Calculated properties

compound  symmetry  case  method  remark  result
the reaction CH3CH2I* → CH2CH2I* + H* on Ru(0001) precovered with 0.6 cymene per nm²  -  1.59 nm² cell, cymene: p-cymene  optB88-vdW//rev-vdW-DF2  the same calculation in rev-vdW-DF2 missed its lab check on clean surfaces' barriers; the saddle is mainly another motion than the bond's breaking; a reactant or product has no intact minimum; the clean surface's cell may differ in width; the clean surface's value is doubtful; further bonds break past the saddle  transition-state energy relative to that on the clean surface, both referenced to the gas phase 0.13 eV
silylated α-cristobalite SiO2(101) (OSiMe3 coverage 2.4 nm⁻², OH coverage 2.4 nm⁻²)  -  band of the symmetric C-H stretch of CH3 bonded to Si (the lower in wavenumber of 2 such; one mode per cell) at the reacting site after the step O-H* + HfCl4 → O-HfCl3* + HCl, computational cell 1.6 nm² in area  rev-vdW-DF2  not checked against measurements; one of several forms of this termination; the product may have lower forms  infrared intensity per cell for polarization perpendicular to the surface 0.2 km/mol
a bilayer of GaSe-type GaInSe2 (Se-Ga-In-Se from the bottom) on GaSe-type GaInSe2 (Se-In-Ga-Se from the bottom) sliding from AbbA BccB to AbbA CaaC stacking  -  sites lettered from the bottom, anions in capitals  DFT (LDA)  the same calculation in r2SCAN+rVV10 missed its lab check  shear domain wall width (Frenkel-Kontorova model) 3.48 nm
beta-silicon nitride  -  carbon-vacancy pair (CSi–VN), N site with 3 Si ligands, mean bond length 1.74 Å, net spin moment 1 μB when the charge is -2 and 0 μB when it is -3, metastable geometry at charge -3  DD-r²SCAN + one-dimensional multiphonon theory with HSE06 coupling  the same atoms are lower as another defect; the repulsion is overstated; such values missed their lab check badly, and real capture can be far faster  σn (direct multiphonon, 300 K, q = -2) 6.5e-20 cm²
HfN  Fm-3m  I migration by the interstitial mechanism, at rest I takes a site of N and pushes that atom out  r²SCAN + harmonic transition-state theory  not checked against measurements; the lowest interstitial has a host atom off its site, which may take a high barrier to reach; the small cell strains the interstitial, raising its energy; the small cell strains the saddle, raising its energy; a lower path may have been missed; most of the impurity would be trapped at vacancies, so a measured diffusivity would be lower; reaching this path from the most stable site may cost more  log₁₀ D (D in m²/s) at 100 °C -55.0; log₁₀ D (D in m²/s) at 400 °C -33.6; log₁₀ D (D in m²/s) at 800 °C -23.7; diffusion activation energy Q (from the slope of the Arrhenius plot at 400 °C) 3.55 eV; log₁₀[D₀/(m² s⁻¹)] at 400 °C -7.1
ordered Mg0.75Cd0.25Te  P-43m, cubic  tin-on-magnesium substitution (SnMg), chemically ordered alloy  r²SCAN+rVV10 with HSE06 band edges  -  zero-phonon line for electron capture in charge state +1 1.42 eV; lattice relaxation energy for electron capture by the +1 charge state 0.36 eV; average phonon energy for electron capture in charge state +1 19 meV; lower bound to the Huang-Rhys S factor for electron capture at a centre in charge state +1 18.8; classical barrier height Eb for radiationless electron capture at defect charge +1 0.77 eV; emission FWHM at 300 K for electron capture in charge state +1 0.33 eV
bare germanium (100) with p(2×2) dimer buckling  -  one impact of a neutral 25 eV Ar atom, incident at 0° to the surface normal, trajectory 0.78 Å and 1.28 Å from two Ge atoms at depths of 3.0 Å and 4.4 Å below the top respectively, 0 K slab  RPBE on r²SCAN geometries  not checked against measurements; not converged with the k-mesh; one trajectory, not a mean  net energy change of the relaxed slab plus any departed species at rest, relative to the pristine slab and the free projectile 1.60 eV
the gas-phase reaction Hf(CH3O)3Cp + Si(OH)3(Si(OH)3) → Hf(Si(OH)3)(CH3O)2Cp + Si(OH)3(OCH3)  -  second reactant: a molecular model of an oxygen vacancy, which is an Si-Si bond; surface modeled: silica  ωB97M-V on a saddle from the learned potential OrbMol-v2  not checked against measurements; DFT didn't confirm this saddle  Eel(TS) − Eel(separated reactants) for singlet step 2 of 2 -27.6 kJ/mol